When a neutral zinc-site vacancy (V_Zn) (next to 2 Zn) in Sr3Zn3Al (P-1, no. 2) (28-atom cell, from the pure elements) is calculated with PET-OMat-S (machine-learned potential), the defect formation energy is 0.66 eV.
When a neutral palladium-site vacancy (V_Pd) (next to 4 Mg and 8 Pd) in MgTaPd6 (P4/mmm, no. 123) (32-atom cell, from the pure elements) is calculated with HSE06 (remark: doubtful: it includes the strain energy of another functional's geometry), the defect formation energy is 1.89 eV.
We ran rVV10 on a neutral copper interstitial defect (Cu_i) in Pb4SnS5 (C2/m, no. 12) (30-atom cell, from the pure elements) and found that its defect formation energy is 1.53 eV.
We ran MS-B86bl on a neutral titanium-site vacancy (V_Ti) (site 1 of 2) in ZrTi4N2 (R-3m, no. 166) (28-atom cell, from the pure elements) (remark: doubtful: it includes the strain energy of another functional's geometry) and found that its defect formation energy is 3.00 eV.
When a neutral cadmium-on-tellurium antisite defect (Cd_Te) (site 6 of 6) in ordered Cd0.5Hg0.5Te (P3m1, no. 156) (36-atom cell, from the pure elements) is calculated with PBEsol, the defect formation energy is 1.93 eV.
We ran r2SCAN on a neutral platinum-on-aluminum antisite defect (Pt_Al) (site 2 of 3) in Sr2Pt3PdAl4 (P-4m2, no. 115) (30-atom cell, from the pure elements) and found that its defect formation energy is 0.70 eV.
When a neutral Sn-on-In antisite (site 1 of 4) in In9Sn2Bi (P4/mmm) (24-atom cell, from the pure elements) is calculated with r2SCAN, the defect formation energy is 0.23 eV.
When a neutral cobalt-site vacancy (v_Co) in MgVRuCo (F-43m, no. 216) (32-atom cell, from the pure elements) is calculated with r2SCAN, the defect formation energy is 2.11 eV.
When a neutral hydrogen interstitial defect (H_i) in TaNbMo5P7 (P3m1, no. 156) (42-atom cell, from the pure elements) is calculated with PBEsol, the defect formation energy is -0.08 eV.
We ran r2SCAN on a neutral palladium-site vacancy (V_Pd) in Pt9Pd2Sb (P4/mmm, no. 123) (24-atom cell, from the pure elements) and found that its defect formation energy is 0.72 eV.
When a neutral antimony-site vacancy (V_Sb) in Sc6Sb2As3Te (C2/m, no. 12) (36-atom cell, from the pure elements) is calculated with PET-OMat-S (machine-learned potential), the defect formation energy is 2.48 eV.
When a neutral antimony-site vacancy (V_Sb) (4-fold site) in RbMg4Sb3 (P4/mmm, no. 123) (32-atom cell, from the pure elements) is calculated with MACE-MPA-0 (machine-learned potential), the defect formation energy is 2.07 eV.
We ran OFR2 on a neutral tantalum-site vacancy (V_Ta) (site 3 of 3) in ordered Ta0.4375Nb0.5625 (Pm-3m, no. 221) (32-atom cell, Nb-rich) (remark: doubtful: it includes the strain energy of another functional's geometry) and found that its defect formation energy is 2.62 eV.
We ran optB88-vdW on a neutral Bi-on-P antisite in Bi3PS3 (P21/m) (28-atom cell, from the pure elements) (remark: doubtful: it includes the strain energy of another functional's geometry) and found that its defect formation energy is 0.74 eV.
When a neutral B vacancy in BaLaPt8B2 (P6/mmm) (36-atom cell, from the pure elements) is calculated with PET-OMAD-S (machine-learned potential), the defect formation energy is 0.87 eV.
We ran MS1 on a neutral Sr vacancy in SrCaPI (R3m) (28-atom cell, from the pure elements) (remark: doubtful: it includes the strain energy of another functional's geometry) and found that its defect formation energy is 4.58 eV.
We ran MACE-MPA-0 (machine-learned potential) on a neutral Se vacancy (site 2 of 2) in Sc6PtP2Se3 (P-1) (36-atom cell, from the pure elements) and found that its defect formation energy is 3.75 eV.
We ran HSE06 on a neutral niobium-site vacancy (V_Nb) in BaSnNb2O8 (P-1, no. 2) (36-atom cell, from the pure elements) and found that its defect formation energy is 13.24 eV.
When a neutral hafnium-on-zirconium antisite defect (Hf_Zr) (site 1 of 2) in Hf3Zr2C3N2 (P1, no. 1) (30-atom cell, from the pure elements) is calculated with r2SCAN, the defect formation energy is -0.07 eV.
When a neutral Cu vacancy in CsCu4Se3 (P4/mmm) (32-atom cell, from the pure elements) is calculated with SOGGA (remark: doubtful: it includes the strain energy of another functional's geometry), the defect formation energy is 0.28 eV.
When a neutral indium-site vacancy (V_In) in YSc2InN (P4/mmm, no. 123) (30-atom cell, from the pure elements) is calculated with vdW-DF3-opt2 (remark: doubtful: it includes the strain energy of another functional's geometry), the defect formation energy is 3.97 eV.
We ran LDA on a neutral carbon interstitial defect (C_i) in Pd5AuIn6 (P2/m, no. 10) (24-atom cell, from the pure elements) (remark: doubtful: it includes the strain energy of another functional's geometry) and found that its defect formation energy is 3.70 eV.
When a neutral Cu interstitial in Mn2ZnO6 (P-31m) (27-atom cell, from the pure elements) is calculated with AM05 (remark: doubtful: it includes the strain energy of another functional's geometry), the defect formation energy is -0.89 eV.
We ran r²SCAN+rVV10 on a neutral arsenic-site vacancy (V_As) in ordered LaCd0.5Zn0.5AsO (P-4m2, no. 115) (32-atom cell, from the pure elements) (remark: doubtful) and found that its defect formation energy is 1.94 eV.